Computed values

HSE06 + spin-orbit coupling gives the junction between MgSe$_{0.0625}$S$_{0.9375}$ and Al$_{0.5625}$In$_{0.4375}$P, (110) orientation, at the in-plane lattice constant of GaAs (remark: this method failed a lab check: barrier for electrons) a conduction band offset of the second layer with respect to the first layer of -0.293 eV.